Q: What does optB88-vdW//r2SCAN+rVV10 give for the reaction [C6H6N]* + Ru(tmm)(CO)3 → [C6H6N]Ru(tmm)(CO)2* + CO (Ru(tmm)(CO)3 = tricarbonyl(trimethylenemethane)ruthenium) at a full inhibitor layer of aniline (bound by aniline → C6H6N* + H*; 1.4 per nm²) on dehydrated amorphous SiO2 with 1.4 free OH groups per nm² and strained, exposed Si atoms (in-plane cell area 1.45 nm²) (remark: not checked against measurements; an unconfirmed saddle; one patch of a glass that a learned potential made; the slab has a lower form)?
A: The ΔE‡ relative to the separated reactants is 0.94 eV and the activation barrier relative to the adsorbed state is 1.80 eV.